GaRh2Mg(0001) (P6_3/mmc); r²SCAN; surface energy γ 1.42 J/m^2
bismuth telluride (Pnma); r2SCAN+D4; ρ 7.47 g/cm³; decomposition energy ΔE_d (compound minus competing phases) 47 meV/atom [measured: Bi2Te3 (tetradymite, R-3m): density = 7.7 g/cm³]
FeMoSi(130) (Cmcm); RPBE; N adsorption energy (RPBE) -0.96 eV
Dy2O2Se (P-3m1); r²SCAN; modulus of rigidity (G) 70 GPa; tensile modulus 176 GPa
Sr3Ta2O8 (C2/c); HSE06; volume 15.3 Å³/atom
Co5Al3 (I4/mmm); r²SCAN; formation energy from the elements -0.38 eV/atom
MgAl2SnN4 (Pmn21); r²SCAN; modulus of rigidity (G) 93 GPa; tensile modulus 236 GPa
Ir4BaSb12 (Im-3); r2SCAN+rVV10; computed bandgap 0.00 eV
In4CdSb4S (R3m); r2SCAN+rVV10; ρ 5.51 g/cm³; decomposition energy ΔE_d (compound minus competing phases) 36 meV/atom; cohesive energy 2.90 eV/atom
CrLa2O6 (C2/c), element: O; r2SCAN+U; surface oxygen vacancy formation energy 2.15 eV
ZrBa2TeO6 (R3m); r²SCAN; formation energy from the elements -2.70 eV/atom
InZn2AsTe2 (Pmn2_1); r²SCAN; ε_∞ (r2SCAN) 9.15
ZnSn5(PO4)6 (R3); r²SCAN; self-trapping energy of the electron polaron 1.63 eV; energy of the self-trapped electron level below the conduction band edge 3.71 eV; Sn-centered electron polaron level depth 3.71 eV
ZnK2S2 (Ibam); r²SCAN; net magnetic moment μ 0.00 Bohr magnetons per atom
ZnMo2O4 (Fd-3m); r2SCAN+U; formation energy from the elements -1.88 eV/atom
Ir17Nb2Cs (P-3m1); r²SCAN; volume 19.5 Å³/atom
Al4Zr2C5(0001) (R-3m); r²SCAN; surface energy γ 1.19 J/m^2
SrCa2Ni3Ir3 (P2), (001) surface, no spin; r²SCAN; surface energy γ 1.33 J/m^2
MnTa2O6 (P42/mnm); r2SCAN+U; ρ 8.00 g/cm³; decomposition energy ΔE_d (compound minus competing phases) 10 meV/atom [measured: MnTa2O6 (tantalite, Pbcn): density = 8.1 g/cm³]
Gd4O9 (Cm); r2SCAN+rVV10; modulus of rigidity (G) 35 GPa; tensile modulus 96 GPa
Sn2WO5 (C2/m); HSE06; computed minimum direct energy gap 3.74 eV; bandgap calculated with spin–orbit coupling (SOC) 3.18 eV; ρ 5.97 g/cm³; decomposition energy ΔE_d (compound minus competing phases) 65 meV/atom
PbPd5RhMg5 (P4/mmm); r²SCAN; volume 16.2 Å³/atom
rock salt calcium oxide (Fm-3m); TDDFT on the F centre (PBE0, in an embedded cluster); mean F-center absorption energy (TDDFT) 3.81 eV; photon energy hν of the lowest F-centre band component (TDDFT) 3.81 eV; F-center band splitting (TDDFT) 0.00 eV
Cu3IrMg2 (R-3m); r²SCAN; formation energy from the elements -0.21 eV/atom
Ge31MoTe8Se24 (Cm); r2SCAN+rVV10; modulus of rigidity (G) 23 GPa; tensile modulus 57 GPa
ZnMo2Ti2C3 (P6_3/mmc); r²SCAN; volume 11.6 Å³/atom
Hg7ZrMg8(114) (Pmm2); r²SCAN (remark: on the second side of (114), next to Zr); r2SCAN H2* dissociation barrier 0.34 eV; transition-state (TS) energy for H2 splitting at the r2SCAN level -0.12 eV
TiHf5C6(001) (P4/mmm); r²SCAN; r2SCAN-calculated energy of nondissociative adsorption of NH3 -0.83 eV
cubic SrTiO3 (Pm-3m), (211) surface; r²SCAN; surface energy γ 1.24 J/m^2
Zn3Co(11-20) (P6_3/mmc); r2SCAN+rVV10; surface energy γ 1.53 J/m^2
WBa2O3F4(110) (Cc); r2SCAN+rVV10; surface energy γ 0.61 J/m^2
AgRh2Te4 (C2/m); a learned potential, on slabs that it relaxed and DFT didn't; Wulff-averaged surface energy from slabs optimized by a machine learning interatomic potential without DFT relaxation 0.71 J/m^2; area fraction of the dominant facet family in the Wulff shape (MLIP-relaxed slabs, no DFT relaxation) 22 %; equilibrium morphology flatness from MLFF-optimised slabs without DFT re-optimisation 1.45; Wulff shape elongation (MLIP-relaxed slabs, no DFT relaxation) 1.1; sphericity Ψ of the Wulff construction from slabs optimized with a machine-learned interatomic potential and not with DFT 0.91